We ran r²SCAN on an In atom (bonded to 5 O; 2.85 Å from the defect) at an O vacancy holding one H (charge +1; as H on metal; the missing O was bonded to 2 Ga and 1 Zn; nearest metals Ga at 1.8 Å, Zn at 2.0 Å, Ga at 2.8 Å, In at 2.9 Å and In at 3.4 Å) in amorphous-phase InGaZnO4 (remark: not checked against measurements; a learned potential made the glass; includes a lasting rearrangement of the glass; without the cell's charged background, about 0.2 eV higher per unit of positive charge; with the core hole its sign may differ) and found that its initial-state In 1s core-level binding energy shift relative to the In average in the defect-free film is -0.10 eV and its change in the atom's initial-state In 1s binding energy on introducing the defect is -0.12 eV.
We ran r²SCAN on an In atom (bonded to 6 O; to 5 O without the defect; 2.87 Å from the defect) at interstitial H (charge -1; as a hydroxyl; nearest metals In at 2.7 Å, In at 2.9 Å, In at 2.9 Å, In at 3.0 Å and In at 3.2 Å) in amorphous-phase In2O3 (remark: not checked against measurements; a learned potential made the glass; the structure isn't a minimum in HSE06; it may ionize in a larger cell; metals trap two of the electrons, and in HSE06 such forms are almost never as stable as charge +1; includes a lasting rearrangement of the glass; without the cell's charged background, about 0.2 eV higher per unit of positive charge; with the core hole its sign may differ) and found that its initial-state In 1s core-level binding energy shift relative to the In average in the defect-free film is -0.19 eV and its change in the atom's initial-state In 1s binding energy on introducing the defect is 0.05 eV.